Computed values

Formula; Symmetry; Case; Functional; Result
SrAuSbSe3; P21/m; (010) surface, 8.0 Å film; HSE; calculated lowest direct band-gap energy E_dir 1.677 eV
TiVO3; R3c; -; GGA-PBEsol; max. atomic spin moment m_s 1.648 μ_B